Simulation summary

ZGP (P-4m2, No. 115) by DFT-HSE06 => theoretical band gap 0.97 eV; vs experiment: ZnGeP2 (I-42d): band gap 2.2 eV
MgAu2Sn (P4/mmm) by BEEF-vdW => volume 20.7 Å³ per atom